Computed values

DFT-r2SCAN predicts that Gd2Sr2Ge2O [I4/mmm] has an absorption of a small sphere in water (400 to 700 nm) of 16 μm²/μm³ and an absorption of a small sphere in water (700 to 1350 nm) of 4.6 μm²/μm³.
r2SCAN+rVV10 gives Cs2AgAuCl6 [Fm-3m] a nearest neighbours (Au–Cl) of 2.53 Å, a nearest neighbours (Ag–Cl) of 2.58 Å and a nearest neighbours (Cs–Cl) of 3.61 Å.
DFT-r2SCAN gives Hf4GaAsN2 [P-6m2] a wavelength (dip in reflectance) of 520 nm and a reflectance (dip in reflectance) of 51 %.
DFT-r2SCAN predicts that the calcium iridium silicide Ca2IrSi2 [C2/m] has a states at the Fermi level per eV per atom of its element (Ca 3d) of 0.28, a states at the Fermi level per eV per atom of its element (Ir 5d) of 0.36 and a states at the Fermi level per eV per atom of its element (Si 3p) of 0.30.
DFT-r2SCAN gives MgPdAu2 intermetallic [P4/mmm] a formation energy of -0.5 eV/atom.
DFT-r2SCAN gives Na2Er2B2TeO10 [P21/c] (remark: 4f levels left out) a computed least direct gap slope with log volume of -3.49 eV and a hydrostatic bulk modulus of 112 GPa.
r2SCAN shifted to the HSE06 gap predicts that Li4CaAs2 [R-3m] has a refractive index at 589 nm (across c) of 3.03 and a refractive index at 589 nm (along c) of 3.29.
r2SCAN+rVV10 predicts that Sb4Se3 [R-3m] has an elastic constant (C11) of 89.4 GPa, an elastic constant (C12) of 30.3 GPa, an elastic constant (C13) of 23.6 GPa, an elastic constant (C33) of 32.2 GPa, an elastic constant (C44) of 23.4 GPa and an elastic constant (C14) of -11.9 GPa.